Calculated properties

Calculations on an O atom (bonded to 2 Ga and 1 Zn; 2.82 Å from the defect) at interstitial H (charge -1; as a hydroxyl; nearest metals Zn at 2.4 Å, Ga at 2.5 Å, Ga at 2.7 Å, Zn at 2.9 Å and Zn at 2.9 Å) in amorphous form of InGaZnO$_{4}$ with r2SCAN meta-GGA (remark: not checked against measurements; a learned potential made the glass; it may ionize in a larger cell; metals trap two of the electrons, and in HSE06 such forms are almost never as stable as charge +1; without the cell's charged background, about 0.2 eV higher per unit of positive charge; with the core hole its sign may differ) yield an initial-state O 1s core-level binding energy shift relative to the O average in the defect-free film of -0.56 eV and an initial-state ΔBE(O 1s) vs. the same atom without the defect of -0.65 eV.